First-principles data

We ran r²SCAN on Hf$_{2}$BTe [P6$_{3}$/mmc, No. 194] and found that its ρ is 11.00 g cm⁻³, its signed distance to the hull of all other phases (positive above) is -27 meV atom⁻¹, its E$_{coh}$ per atom is 6.16 eV/atom and its DOS at the Fermi level is 0.47 per eV per atom.
We ran r2SCAN+rVV10 on the rubidium scandium telluride RbScTe$_{4}$ [P4/nbm, No. 125] and found that its ρ is 5.37 g cm⁻³, its signed distance to the hull of all other phases (positive above) is 16 meV atom⁻¹ and its E$_{coh}$ per atom is 3.48 eV/atom.
We ran r²SCAN on ordered Zr$_{0.875}$Ti$_{0.125}$O$_{2}$ [P1, No. 1] and found that its ρ is 5.78 g cm⁻³, its signed distance to the hull of all other phases (positive above) is 35 meV atom⁻¹ and its E$_{coh}$ per atom is 7.40 eV/atom.
When Pd$_{2}$AsI$_{2}$ [R3m, No. 160] is calculated with PBE, the ρ is 6.71 g cm⁻³, the signed distance to the hull of all other phases (positive above) is 49 meV atom⁻¹, the E$_{coh}$ per atom is 2.84 eV/atom and the DOS at the Fermi level is 0.77 per eV per atom.
We ran r2SCAN+rVV10 on Cs2K2CdP2 [R-3m] and found that its ρ is 3.09 g cm⁻³, its signed distance to the hull of all other phases (positive above) is 28 meV atom⁻¹ and its E$_{coh}$ per atom is 2.13 eV/atom.
We ran r²SCAN on spinel In$_{2}$CdO$_{4}$ and found that its ρ is 6.92 g cm⁻³, its signed distance to the hull of all other phases (positive above) is -17 meV atom⁻¹ and its E$_{coh}$ per atom is 4.16 eV/atom. As measured, it has a density of 6.92 g/cm³ (spinel, powder).
We ran r²SCAN on the cesium thallium iodide CsTl$_{3}$I$_{4}$ [R-3m, No. 166] and found that its ρ is 5.51 g cm⁻³, its signed distance to the hull of all other phases (positive above) is 9 meV atom⁻¹ and its E$_{coh}$ per atom is 2.50 eV/atom.
When CsTl2F3 [I4/mmm] is calculated with r²SCAN, the ρ is 7.01 g cm⁻³, the signed distance to the hull of all other phases (positive above) is 52 meV atom⁻¹ and the E$_{coh}$ per atom is 3.40 eV/atom.